compound	space group	case	functional	calculated widest gap near the Fermi level [eV]	calculated gap between filled and empty levels [eV]
monoclinic Rb2SiS3	C2/m, no. 12	Se_S defect (site 1 of 3), 4.17% Se	DFT (r2SCAN)	3.155	3.155